Computed values

Within GGA-PBEsol, Rh-site Ge impurity at the 60° dislocation (b = 1/2⟨110⟩) in rhodium (Rh) (Fm-3m) (slip vector 1/2⟨110⟩ on (111), line sense along ⟨110⟩, one defect per 8.0 Å of dislocation length) is found to have a bulk value of the shortest Ge bond length of 2.66 Å and a Lowdin charge of Ge, bulk of -0.36 e.